Crystal, Symmetry, Theory, Result
ZnGaAl6, P4/mmm, r²SCAN, interband ε2 at 0.5 eV 169; interband ε2 at 0.75 eV 96; interband ε2 at 1 eV 33; interband ε2 at 1.25 eV 18; interband ε2 at 1.5 eV 17; interband ε2 at 2 eV 34
Y2IrPdGa4, Amm2, r²SCAN, interband ε2 at 3 eV 13; interband ε2 at 5 eV 10
La3Pt4Ga7, C2/m, r²SCAN, interband ε2 at 3 eV 11; interband ε2 at 5 eV 8.6
CaNi5P2, Immm, r²SCAN, interband ε2 at 0.5 eV 88; interband ε2 at 0.75 eV 44; interband ε2 at 1 eV 27; interband ε2 at 1.25 eV 23; interband ε2 at 1.5 eV 20; interband ε2 at 2 eV 14